{"compound": "ordered MoS1.5Se0.5", "space_group": "P3m1, trigonal", "system": "neutral point defect Se_{i}, calculated in a cell of 24 atoms", "method": "PBE+D3(BJ)", "maximum change in position of a host atom [angstrom]": 0.985}